Calculated properties

With r2SCAN+rVV10, we obtain for monoclinic Au1 K1 Te3 Zr1 (P21/m, #11) a states at Fermi level with spin-orbit coupling of 0.013 per eV per atom. Calculations on trigonal Fr3 K1 O6 Se2 (P-3m1, #164) with r2SCAN shifted to the HSE06 gap yield a refractive index at 589 nm (across c) of 1.75 and a refractive index at 589 nm (along c) of 1.68. With r2SCAN+U shifted to the HSE06 gap, we obtain for rhombohedral Cd1 F6 Ni1 (R-3, #148) an onset of direct absorption at 1 per μm of 4.05 eV, a theoretical onset above band gap of 0.08 eV, an onset of direct absorption at 10 per μm of 4.20 eV, a direct absorption at 589 nm of 0.00 per μm and an efficiency of an ideal solar cell 0.5 μm thick by direct absorption of 0.0 %. With r²SCAN, we obtain for tetragonal Cd2 Hg1 (I4/mmm, #139) a states at the Fermi level of 0.28 per eV per atom. Calculations on κ-Co3AlC (Pm-3m) with r²SCAN yield a unscreened plasma energy of free electrons of 3.82 eV, a lowest plasmon of 17.13 eV, a sunlight absorbed by an opaque piece of 51 %, a daylight through a 10 nm film of 25 % and a mean interband ε2 from 800 to 2500 nm of 17. Calculations on YbMgSn (P-62m) with HSE06 yield a theoretical least direct gap of 0.13 eV and a theoretical band gap with spin-orbit coupling of 0.00 eV. With r²SCAN, we obtain for trigonal Mo1 V1 W4 (P-3m1, #164) a permittivity at 633 nm (ε1) of -0.65 and a permittivity at 633 nm (ε2) of 25. Calculations on Tl3Pb2TaS6 (C2/m) with r2SCAN+rVV10 shifted to the HSE06 gap yield a theoretical onset above band gap of 0.21 eV, an onset of direct absorption at 10 per μm of 2.09 eV, a direct absorption at 589 nm of 11 per μm and an efficiency of an ideal solar cell 0.5 μm thick by direct absorption of 24.9 %. Calculations on HoMoO4Cl (C2/m) with r²SCAN yield a distance to the next valence band of 0.24 eV. Calculations on Bi2ZnMnO6 (R3) with r2SCAN+U yield a bulk modulus of 116 GPa. Calculations on orthorhombic Ga1 Hf2 Zn3 (Fmmm, #69) with r²SCAN yield a states at the Fermi level per eV per atom of its element (Hf 5d) of 0.86, a states at the Fermi level per eV per atom of its element (Zn 3d) of 0.017, a states at the Fermi level per eV per atom of its element (Ga 4s) of 0.005 and a states at the Fermi level per eV per atom of its element (Ga 4p) of 0.12. With r²SCAN, we obtain for Sr3Pd2Zn4 (C2/m) (remark: metallic, and in good metals electrons carry most of the heat) a bulk over shear modulus of 2.74, a longitudinal sound speed of 3.37 km/s, a transverse sound speed of 1.67 km/s, a mean sound speed of 1.88 km/s, a Debye temperature of 193 K and a minimum lattice thermal conductivity of 0.45 W/(m K). With r²SCAN, we obtain for orthorhombic Ba1 Ni1 (Cmcm, #63) a states at the Fermi level of 0.52 per eV per atom. With r²SCAN, we obtain for tetragonal Cu1 Pd4 Zn3 (I4/mmm, #139) an energy of formation of -0.51 eV per atom. With HSE06, we obtain for ZnTeI (C2/m) a theoretical band gap of 1.90 eV. With r²SCAN, we obtain for SrCuSbS3 (Pbam) an electron mass (along c) of 0.51 m_e, an electron mass (along b) of 0.52 m_e and an electron mass (along a) of 0.71 m_e.